Simulation summary

## Ag3CuO2 (space group R-3m, rhombohedral)
MACE-MPA-0 (machine-learned potential) results
lowest q = 0 optical phonon frequency ν_opt (minus sign if imaginary): 23.61 cm-1

## Au5Bi (space group R32, rhombohedral)
PET-OMat-S (machine-learned potential) results
lowest q = 0 optical phonon frequency ν_opt (minus sign if imaginary): 42.26 cm-1